Computed values

crystal	system	method	remark	coating-induced work function change [eV]
bare Cu(100)	ordered monolayer of the amine C18H39N (R-NH2 → RNH2*, R = octadecyl), 3.94 molecules per nm², 1 per cell	r2SCAN+rVV10 on rev-vdW-DF2 geometries	this kind of calculation missed its lab check; such changes were mostly too negative	-2.46